Simulation summary

Calculations on FeNi5 (space group Cmmm) with PET-OMat-S (machine-learned potential) yield a bulk modulus B_0 of 185 GPa.

Calculations on SnGeO₄ (space group Cmmm, #65) (1 + 1 superlattice) with PET-OMat-S (machine-learned potential) yield a bulk modulus B_0 of 185 GPa.

Calculations on Mo₄Nb (space group I4/m, #87) with SevenNet-0 (machine-learned potential) yield a bulk modulus B_0 of 231 GPa.

Calculations on CoPdSi2 (space group P21/m) (1 + 1 superlattice) with MACE-MPA-0 (machine-learned potential) yield a bulk modulus B_0 of 164 GPa.

With PET-OMat-S (machine-learned potential), we obtain for Ni₂MnLu₂ (space group Immm, #71) a bulk modulus B_0 of 82 GPa.

Calculations on Ti2AlO (space group P63/mmc) with SevenNet-0 (machine-learned potential) yield a bulk modulus B_0 of 137 GPa.

Calculations on Ge₂AsP (space group Aem2, #39) (2 + 2 superlattice) with PET-OMat-S (machine-learned potential) yield a bulk modulus B_0 of 65 GPa.

Calculations on WNbB₄ (space group R3m, #160) (1 + 1 superlattice) with MACE-MPA-0 (machine-learned potential) yield a bulk modulus B_0 of 306 GPa.

With SevenNet-0 (machine-learned potential), we obtain for SnNiBa (space group C2/m, #12) a bulk modulus B_0 of 34 GPa.

Calculations on Pd₅Ni₅Fe₂ (space group Pmmm, #47) (1 + 1 superlattice) with PET-OMat-S (machine-learned potential) yield a bulk modulus B_0 of 146 GPa.

With MACE-MPA-0 (machine-learned potential), we obtain for Ta2WFe (space group P4/mmm) a bulk modulus B_0 of 282 GPa.

Calculations on NiCoMn₆ (space group P-6m2, #187) (1 + 1 superlattice) with MEAM (force field) yield a bulk modulus B_0 of 150 GPa.

Calculations on CdZnSe₂ (space group R3m, #160) (1 + 1 superlattice) with PET-MAD-S 1.6 (machine-learned potential) yield a bulk modulus B_0 of 53 GPa.

Calculations on GaAlCo₂Rh₂Mn₂ (space group P-4m2, #115) (1 + 1 superlattice) with SevenNet-l3i5 (machine-learned potential) yield a bulk modulus B_0 of 158 GPa.

Calculations on NbTaBi₂O₈ (space group P2, #3) (1 + 1 superlattice) with MACE-MPA-0 (machine-learned potential) yield a bulk modulus B_0 of 94 GPa.

With PET-OMAD-S (machine-learned potential), we obtain for TiVB2 (space group C2/m) (2 + 2 superlattice) a bulk modulus B_0 of 218 GPa.

Calculations on Y₃PTe₂ (space group P-3m1, #164) with MACE-MPA-0 (machine-learned potential) yield a bulk modulus B_0 of 67 GPa.

With MACE-MPA-0 (machine-learned potential), we obtain for GaNi₄FeMnSi (space group P4mm, #99) (2 + 2 superlattice) a bulk modulus B_0 of 167 GPa.

Calculations on TiWCoAg (space group Pm) with r2SCAN yield a bulk modulus B_0 of 170 GPa.

Calculations on Al₃CuTi₂ (space group P-6m2, #187) with MACE-MPA-0 (machine-learned potential) yield a bulk modulus B_0 of 119 GPa.

With PET-OMat-S (machine-learned potential), we obtain for WMnP₂ (space group P6₃/mmc, #194) a bulk modulus B_0 of 166 GPa.

With HISS, we obtain for Cr₂Hf (space group Fd-3m, #227) a bulk modulus B_0 of 224 GPa.

With PET-OMat-S (machine-learned potential), we obtain for CrMnTi₄ (space group Cmmm, #65) (1 + 1 superlattice) a bulk modulus B_0 of 126 GPa.

With PET-OMat-S (machine-learned potential), we obtain for AlCoGe (space group Pnma, #62) a bulk modulus B_0 of 117 GPa.

With PBEsol, we obtain for K₆OS₂ (space group P-3m1, #164) a bulk modulus B_0 of 22 GPa.

Calculations on PtPdV (space group Pmmm, #47) (1 + 1 superlattice) with PET-MAD-S 1.6 (machine-learned potential) yield a bulk modulus B_0 of 204 GPa.

With PET-OMAD-S (machine-learned potential), we obtain for SnInAu₂ (space group P-6m2, #187) (1 + 1 superlattice) a bulk modulus B_0 of 86 GPa.

Calculations on Ba2Sr2SeSTe2 (space group Pm) (2 + 2 superlattice) with PET-OMat-S (machine-learned potential) yield a bulk modulus B_0 of 34 GPa.

Calculations on SnCaSrBaO (space group Pmmm, #47) (1 + 1 superlattice) with MACE-MPA-0+D3(BJ) (machine-learned potential) yield a bulk modulus B_0 of 48 GPa.

With r2SCAN, we obtain for CuO (space group P42/mmc) a bulk modulus B_0 of 166 GPa.

Calculations on Nb4P2BN (space group P-3m1) (1 + 1 superlattice) with PET-OMat-S (machine-learned potential) yield a bulk modulus B_0 of 200 GPa.

With EAM (force field), we obtain for AuAgTa₆ (space group P4/mmm, #123) (1 + 1 superlattice) a bulk modulus B_0 of 173 GPa.